compound; space group; method; average volume per atom [Å^3/atom]
Ti3ZnAl2; P4/mmm; DFT-LDA; 15